pristine Ru(0001), C atom (in C6H14N; bonded to H, N and 2 C; one of 2 alike) of the adsorbed product of the step SiH3(NiPr2) → SiH3* + NiPr2*, surface coverage 0.99 nm⁻²; RPBE ΔSCF on r2SCAN+rVV10 geometries (remark: its lab check passed, but had no case like this; the product may have lower forms); C 1s core-level binding energy relative to E_F (calibrated against one experimental peak) 285.22 eV